Calculated properties

* monoclinic barium metaniobate (C2/m): HISS+SOC lowest optical phonon frequency at Γ (imaginary shown as negative) 90.28 cm⁻¹